Within HSE06, Hf₂BiScBa₂O₉ (Cmmm) is found to have a computed band gap Eg of 3.29 eV.
Within GW (G₀W₀@r2SCAN), Hf₃GeO₈ (Cmmm) is found to have a computed band gap Eg of 2.78 eV.
Pb₂Rb₃CsSb₄ (Amm2) (fixed CsRb₃Pt₂Sb₄ cell) was studied in HSE06, where its computed band gap Eg equals 0.00 eV.
In₂Ag₃ (C2/m) was studied in HSE06, where its computed band gap Eg equals 0.00 eV.